Computed values

## MgHgZn3S3Te2 (Cm)
MACE-MPA-0+D3(BJ) (machine-learned potential) results
remark: without LO-TO splitting
highest zone-center phonon: 332 cm-1

## SrTiPt (P4/nmm), lattice fixed to that of SrHfPt
HSE12s results
density of states within about 0.2 eV of the Fermi level: 0.903 states/eV per atom

## AgInSiSe4 (I-4)
PBEsol results
remark: without LO-TO splitting
highest zone-center phonon: 407 cm-1

## ScAgCuIn (F-43m), ε_biax = +1% in the (001) plane
r2SCAN results
volume: 17.8 Å³/atom

## Ti3NbN4 (I4/mmm)
HSE06 results
density of states within about 0.2 eV of the Fermi level: 0.350 states/eV per atom

## zinc-blende magnesium telluride, uniaxial [001] strain of +2%, laterally clamped
PBEsol results
static dielectric constant: 8.0
measured: unstrained MgTe (β, wurtzite, P63mc): static permittivity 6.1

## Lu2ZnC (P63/mmc)
PBEsol results
volume: 18.6 Å³/atom

## La3Cd2 (I4/mmm)
HSE06 results
density of states within about 0.2 eV of the Fermi level: 1.017 states/eV per atom
shear modulus (Hill average): 20.29 GPa
Young's modulus (Hill average): 51.17 GPa
elastic constant C11: 55.27 GPa
elastic constant C12: 30.75 GPa
elastic constant C13: 27.44 GPa

## Cs3RbTeHI (I4mm)
r2SCAN results
volume: 46.6 Å³/atom

## chalcopyrite ZnSiAs2 (I-42d)
r2SCAN results
volume: 21.5 Å³/atom

## Pb5S3Se2 (R-3m), -4.5% uniaxial strain parallel to [0001]
BEEF-vdW results
volume: 28.5 Å³/atom

## ZnHgO2 (R-3m)
PET-OMAD-S+D3(BJ) (machine-learned potential) results
volume: 13.0 Å³/atom

## TaRh2B4 (Immm), -1.5% uniaxial strain parallel to [001]
SevenNet-0 (machine-learned potential) results
remark: doubtful: it relaxed to a cell whose proportions differ from the given one's by over 8%
volume: 9.8 Å³/atom

## CuC2NH2Br (P-1), ε_biax = +2.4% in the (010) plane
HLE16 results
computed smallest direct gap: 1.467 eV

## hexagonal gallium mononitride, -1.2% uniaxial strain parallel to [1-100]
WC results
computed band gap: 1.92 eV
measured: unstrained GaN (wurtzite, P63mc): band gap 3.39 eV (298 K)

## Na2CdOTe (P4/mmm)
PBEsol results
volume: 19.2 Å³/atom